La3Rh8In intermetallic [R3m, no. 160] by r2SCAN meta-GGA -> colour parameter L* 82, CIELAB a* 1, CIELAB b* 7, C* (CIELAB color) 7
Ca3BiP (calcium bismuth phosphide) [Pm-3m, no. 221] by r2SCAN+rVV10 -> single-crystal elastic constant C11 108 GPa, single-crystal elastic constant C12 7.6 GPa, single-crystal elastic constant C44 21.8 GPa
Y3FeAg [P21/m] by r2SCAN meta-GGA -> Drude plasma frequency 1.40 eV, rms band velocity at the Fermi level 1.77 ×10⁵ m/s, product of resistivity and mean free path 49.2 ×10⁻¹⁶ Ω m², ωp,min 0.96 eV, Drude plasma energy (maximum over directions) 1.93 eV, figure of merit ρλ along the optimal transport axis 29.8 ×10⁻¹⁶ Ω m²
FeNi4Ru [P-1] by r2SCAN meta-GGA -> volume magnetization μ0M 1.09 T, P(EF) -40 %
CePtIn4 intermetallic [Cmcm, no. 63] by r2SCAN meta-GGA -> number of 5d electrons per cerium atom in filled states 2.1, centroid of the occupied Ce 5d PDOS (EF = 0) -2.39 eV, number of 4f electrons per cerium atom in filled states 1.2, centroid of the occupied Ce 4f PDOS (EF = 0) -0.51 eV, number of 5d electrons per platinum atom in filled states 9.0, centroid of the occupied Pt 5d PDOS (EF = 0) -3.66 eV
Y3Ir2PdIn3 intermetallic [P-62m, no. 189] by r2SCAN meta-GGA -> total DOS at the Fermi energy calculated with SOC 0.60 per eV per atom
Ta2VB2 (tantalum vanadium boride) [P4/mbm, no. 127] by r2SCAN meta-GGA -> V quadrupolar coupling constant CQ (absolute value) 0.397 MHz, highest-frequency V NQR line 0.085 MHz, main component Vzz of the EFG tensor at B 0.13 ×10²¹ V/m², (Vxx − Vyy)/Vzz at the B site 0.33, B quadrupolar coupling constant CQ (absolute value) 0.127 MHz, highest-frequency B NQR line 0.065 MHz
AgBiVO5 (silver bismuth vanadium oxide) [P-1, no. 2] by r2SCAN meta-GGA -> average Bader volume of Ag 15.9 Å3, average Bader volume of Bi 19.5 Å3, average Bader volume of V 7.7 Å3, average Bader volume of O 14.6 Å3